DFT results

| formula | space group | case | functional | result |
|---|---|---|---|---|
| Au2Ga2Sb | P6_3/mmc, #194 | neutral Au on the Sb site, supercell of 30 atoms | vdW-DF3-opt2 | mean density of states in a window of roughly ±0.4 eV centred on EF 0.356 states/eV per atom |
| PtSbSe | P213 | Bi substituting for Sb, 1 in 16 | PET-OMAD-S (machine-learned potential) | ΔE_sub 0.2 eV |
| delafossite YCuO2 | R-3m | As substituting for O, 1 in 14 | r²SCAN | unit cell dimension a 3.551 angstrom; unit-cell parameter c 17.39 angstrom; average distance from the dopant site to its nearest neighbor 2.084 angstrom; volume change per atom 3.334 % |
| stannite Cu2S4SnZn | - | Na on the Zn site, 1 out of 4 | PET-OMAD-S (machine-learned potential) | ΔE_sub 0.2 eV |